At the HSE06 level, the (010) surface of Ca$_2$PtAu (space group #38) (3.9 Å thick) shows a work function of 2.64 eV.
At the HSE06 level, a neutral Ir vacancy (14-fold site) in Ir3RhIn4 (space group I4/mmm) (32-atom cell) shows a density of states within about 0.4 eV of the Fermi level of 0.360 states/eV per atom.
According to HISS, a $\mathrm{Te_{i}}^{0}$ center in Ga$_8$TeSe$_5$S$_2$ (space group #6) (32-atom supercell) has a calculated widest gap near the Fermi level of 1.515 eV and a calculated gap between filled and empty levels of 1.515 eV.
According to r²SCAN, the (001) surface of MoNi$_3$ (space group #59) (13.2 Å thick) has a density of states within about 0.2 eV of the Fermi level of 0.751 states/eV per atom.